## monoclinic HfO2, complex formed by Mg substituting for Hf and S substituting for O (Mg_Hf–S_O), charge +1, spin 1/2, on the O site with 3 Hf at a mean 2.08 Å, about C1 symmetry, nucleus: S with 1 O at 1.61 Å, 1 Mg at 2.43 Å and 2 Hf at 2.70 to 2.95 Å, part of the defect and with the most spin
hybrid DFT (HSE06) results
remark: this charge is never the stable one; the isotropic part lacks core polarization
isotropic ³³S hyperfine coupling a: 91.3 MHz
axial ³³S hyperfine coupling b (A∥ = a + 2b): 67.2 MHz